Calculated properties

We ran r²SCAN+rVV10 on the reaction Mg(C5H5)2(g) + H* → MgC5H5* + C5H6(g) (exchange with a surface group; the molecule's C atom bonds to the surface group's H atom, and the rest of the molecule stays on the surface) at a surface N atom on H/GaN(000-1) (H coverage of 3/4 monolayer, surface supercell of 1.05 nm²) (remark: not checked against measurements; a lower path may exist; includes a rearrangement after desorption) and found that its effective energy barrier including the desorption step (largest climb from any state to any later state) is 1.46 eV. We ran harmonic transition-state theory on optB88-vdW//rev-vdW-DF2 on the reaction Mo(CO)6* → Mo(CO)5* + CO* on Si-terminated tetragonal MoSi2(112) precovered with 15.7 Si per nm² (slab cell with a surface area of 1.65 nm²) (remark: the same calculation in rev-vdW-DF2 missed its lab check on clean surfaces' barriers; the barrier may be far too high, as the path may not begin at the reactant's lowest pose; the surface itself rearranges; the layer rearranges into a lower form than its reference; the search may have missed a lower arrangement of the layer; the layer is metastable; the barrier may be far too high, as the top wasn't joined to the reactant; no saddle, as the path falls straight to the products) and found that its log10 of the reactive sticking probability at 300 °C is 0.0. When vacant O site in amorphous In–Ga–Zn oxide (In:Ga:Zn = 1:2:1) (realization no. 6 of the 171-atom cell, electron chemical potential at the CBM, atomic reference ½O2) is calculated with HISS (remark: a learned potential made the glass; not checked against measurements), the E_f + Em (lowest formation energy, long-range migration barrier), q = +2 is 4.95 eV. We ran ωB97M-V//ωB97X-D3(BJ) on the reaction MnOBr⁺(g, rearranged) → MnBr(g) + O⁺(g) (remark: not checked against measurements; unsure, as CCSD(T) disagrees) and found that its dissociation energy at 0 K is 8.34 eV. We ran transition-state theory on rev-vdW-DF2//r²SCAN+rVV10 on the reaction O-H* + MoO2Cl2 → O-MoO2Cl* + HCl at a full inhibitor layer of aniline (bound by aniline + OH* → C6H6N* + H2O; 3.4 per nm²) on amorphous SiO2 film surface with an areal OH density of 4.1/nm² (lateral cell area 1.45 nm², under 10 Pa of gas) (remark: not checked against measurements; one patch of a glass that a learned potential made; the slab has a lower form; with estimated vibrations) and found that its Arrhenius activation energy referenced to the adsorbed state at 400 °C is 1.77 eV, its decadic logarithm of the rate coefficient in s⁻¹ for reaction out of the adsorbed state at 400 °C is -0.9, its log10 of the backward rate constant (s⁻¹) at 400 °C is 3.6 and its log10 of the probability of reaction per gas-surface collision at 400 °C is -14.7. When the aqueous cleavage of the Si-C bond of Si(OH)3-CH2NH2 (a cluster model of a low-k film, as made or after a plasma) by HF2⁻ (explicit solvation by 3 further H2O, 1 mol dm⁻³ etchant, by an associative mechanism) is calculated with ωB97M-V/SMD//B3LYP-D4 (remark: this method missed its lab check; B3LYP-D4 and ωB97M-V disagree, so the saddle may be misplaced), the ΔG‡(25 °C, largest rise from reactants or any earlier minimum) is 104.7 kJ mol⁻¹, the per-bond log10 TST rate (rate in s⁻¹) for 1 M etchant at T = 25 °C is -5.5 and the log_10 of the per-bond second-order Eyring rate constant (M⁻¹ s⁻¹) at 25 °C in the dilute limit is -2.3. When diffusion of the O vacancy in bulk monoclinic HfO2 (q = +2) is calculated with r2SCAN meta-GGA (remark: not checked against measurements; no finite-size charge correction), the diffusion barrier is 0.81 eV. We ran HSE06 hybrid DFT on oxygen adatom on free-standing single-layer 1T-HfS2 (remark: the same atoms are lower as another defect; such sites, shapes and spins missed their lab check) and found that its nearest-neighbour O–Hf distance in charge state -2 is 1.76 Å, its perpendicular height of the O atom above the sheet's outermost atomic plane for q = -2 is 1.43 Å and its atomic charge of O by Bader partitioning, total charge -2 is -1.05 e. When acetylacetone (enol) adsorbed on amorphous WO3 with an OH density of 4.1 nm⁻², as a model of native W oxide (in-plane cell area 1.46 nm²) is calculated with transition-state theory on ωB97M-V//r²SCAN+rVV10 (remark: not checked against measurements; one patch of a glass that a learned potential made), the Arrhenius parameter Ea of molecular desorption at 250 °C is 0.96 eV, the log10 of the molecular desorption rate constant in s⁻¹ at 150 °C is 7.3, the log10 of the molecular desorption rate constant in s⁻¹ at 250 °C is 9.5, the log10 of the molecular desorption rate constant in s⁻¹ at 350 °C is 10.9 and the log10 of the molecular desorption rate constant in s⁻¹ at 450 °C is 12.0. We ran a collision-limit estimate on r²SCAN-D4//PBE0-D3(BJ) on the gas-phase reaction ZnMe2 → ZnMe + Me (remark: not checked against measurements) and found that its maximum possible log10 k∞ at 200 °C, k∞ in s⁻¹ is -14.1, its maximum possible log10 k∞ at 300 °C, k∞ in s⁻¹ is -8.5 and its maximum possible log10 k∞ at 400 °C, k∞ in s⁻¹ is -4.6. When gas-phase ScS homolysis to Sc and S is calculated with B2GP-PLYP-D3(BJ)//ωB97X-D3(BJ) (remark: not checked against measurements), the bond cleavage energy at 0 K is 4.84 eV. We ran transition-state theory on rev-vdW-DF2//r²SCAN+rVV10 on the reaction MoOCl4 → MoOCl3* + Cl* at a full inhibitor layer of acetylacetone (enol) (bound by Hacac → C5H7O2* + ½ H2; 3.4 per nm²) on clean (100) surface of TiN (lateral cell area 1.78 nm², under 10 Pa of gas) (remark: not checked against measurements; a product has no bond to the surface, and might desorb; each molecule is taken to wait as the bound ion; its electronic state is in doubt; with estimated vibrations) and found that its log10 of the backward rate constant (s⁻¹) at 400 °C is 4.1. When an Sc_Al–O_N complex at the 180° domain wall lying in the (21-30) plane of wurtzite AlN (IDB* domain wall, kink-to-kink distance 2½ cells, step carried by the kinks already present, charge +1, two-site defect at (0.333, 0.667, 0) and (0.333, 0.667, 0.5) of the nonpolar parent unit cell, planar defect density of 1 per 82 Å² of wall) is calculated with PBEsol on r²SCAN+rVV10 geometries (remark: not checked against measurements), the total barrier to moving the same area of domain wall with no defect present is 0.940 eV. We ran transition-state theory on r²SCAN+rVV10 on the etch step Cl2(g) → Cl (on its neighbour Ge) + Cl (on the site's own Ge), with the surface's Ge-Ge (the named bond) parted (the first reaction of Cl2 near the Ge-Ge back bond of (*Ge)2GeCl2; once the site has reacted with 1 Cl2) on dimer-reconstructed Ge(100)-(2×1) surface with each dimer atom capped by one Cl (1.28 nm² slab cell) (remark: this method missed its lab check on barriers; another bond may react more easily; includes the strain of a crowded layer) and found that its base-10 logarithm of the forward rate per unoccupied site in s⁻¹, from the gas at 1 Torr, 25 °C is -1.3, its base-10 logarithm of the forward rate per unoccupied site in s⁻¹, from the gas at 1 Torr, 250 °C is 0.4, its base-10 logarithm of the forward rate per unoccupied site in s⁻¹, from the gas at 1 Torr, 600 °C is 1.4, its log10(k/s⁻¹) from the adsorbed state at 25 °C is 4.9 and its log10(k/s⁻¹) from the adsorbed state at 250 °C is 7.8. When Pca2_1 HfO2:(Gd,Si) with 6.25% Gd and 3.12% Si on the cation sublattice and 1.56% charge-compensating V_O on the O sublattice (cell and ions relaxed to zero stress, single Hf29Gd2SiO63 SQS cell) is calculated with r2SCAN meta-GGA (remark: not checked against measurements), the average high-frequency dielectric constant ε∞ is 4.60. When the reaction CH3CH2CH* → CH3CH2C* + H* on Ni/Si-terminated NiSi(010) (axes b < a < c) is calculated with r²SCAN+rVV10//rev-vdW-DF2 (remark: the same calculation in rev-vdW-DF2 missed its lab check), the intrinsic activation energy of the surface step, from the adsorbed reactant is 0.90 eV.